DFT results

Ti5Si3 in P63/mcm, B migration by the interstitial mechanism by r2SCAN+rVV10 on rescaled r2SCAN geometries (remark: not checked against measurements) → diffusion barrier along [001] without ZPE correction 2.90 eV, diffusion barrier along [001] with r2SCAN zero-point correction 2.87 eV